1. halfway point of the 1/2[1-11](110) slip path in a random bcc Mo₀.₅Ti₀.₅ alloy, without solute segregation: r2SCAN (remark: not checked against measurements; a lower, probably false magnetic state was set aside; this method probably overstates the magnetism) γ_GSF 877 mJ/m²
2. copper in Fm-3m, midpoint of the γ-line for 1/6[11-2] displacement on (111), short-period supercell: PBEsol on r2SCAN geometries (remark: not checked against measurements) generalised stacking fault energy (GSFE) 190 mJ/m²
3. the midpoint of the slip by 1/3[1-100] on (0001) in a random hcp Ru0.667Rh0.333 alloy, without segregation: PBEsol on r2SCAN geometries (remark: not checked against measurements) γ_GSF 818 mJ/m²
4. (111) generalized stacking fault at the midpoint of the 1/6[11-2] shear in an fcc Ir₀.₇₅Rh₀.₂₅ random solid solution, without solute segregation: RPBE on r2SCAN geometries (remark: not checked against measurements) γ_GSF 584 mJ/m²
5. (111) generalized stacking fault at the midpoint of the 1/6[11-2] shear in an fcc Al₀.₉₁₇Si₀.₀₈₃ random solid solution, without solute segregation: r2SCAN (remark: not checked against measurements) γ_GSF 171 mJ/m²
6. the midpoint of the slip by 1/3[1-100] on (0001) in a random hcp Ru0.833Mo0.167 alloy, without segregation: r2SCAN (remark: not checked against measurements) γ_GSF 822 mJ/m²
7. (111) generalized stacking fault at the midpoint of the 1/6[11-2] shear in an fcc Ir₀.₅Pt₀.₅ random solid solution, without solute segregation: PBEsol on r2SCAN geometries (remark: not checked against measurements) γ_GSF 443 mJ/m²
8. (111) generalized stacking fault at the midpoint of the 1/6[11-2] shear in an fcc Al₀.₈₃₃Zn₀.₁₆₇ random solid solution, without solute segregation: PBEsol on r2SCAN geometries (remark: not checked against measurements) γ_GSF 156 mJ/m²
9. the midpoint of the slip by 1/6[11-2] on (111) in a random fcc Ag0.5Au0.5 alloy, without segregation: r2SCAN (remark: not checked against measurements) γ_GSF 97.7 mJ/m²
10. (111) generalized stacking fault at the midpoint of the 1/6[11-2] shear in an fcc Cu₀.₈₃₃Al₀.₁₆₇ random solid solution, without solute segregation: r2SCAN (remark: not checked against measurements) γ_GSF 146 mJ/m²
11. the midpoint of the slip by 1/6[11-2] on (111) in a random fcc Cu0.25Au0.75 alloy, without segregation: PBEsol on r2SCAN geometries (remark: not checked against measurements) γ_GSF 113 mJ/m²
12. halfway point of the 1/2[1-11](110) slip path in a random bcc Mo₀.₉₁₇Ti₀.₀₈₃ alloy, without solute segregation: RPBE on r2SCAN geometries (remark: not checked against measurements) γ_GSF 1439 mJ/m²
13. the midpoint of the slip by 1/2[1-11] on (110) in a random bcc W0.75Re0.25 alloy, without segregation: r2SCAN (remark: not checked against measurements) γ_GSF 1498 mJ/m²
14. (111) generalized stacking fault at the midpoint of the 1/6[11-2] shear in an fcc Ag₀.₇₅Pd₀.₂₅ random solid solution, without solute segregation: PBEsol on r2SCAN geometries (remark: not checked against measurements) γ_GSF 150 mJ/m²
15. the midpoint of the slip by 1/6[11-2] on (111) in a random fcc Cu0.5Pt0.5 alloy, without segregation: PBEsol on r2SCAN geometries (remark: not checked against measurements) γ_GSF 241 mJ/m²
16. the midpoint of the slip by 1/6[11-2] on (111) in a random fcc Cu0.917Ag0.083 alloy, without segregation: r2SCAN (remark: not checked against measurements) γ_GSF 160 mJ/m²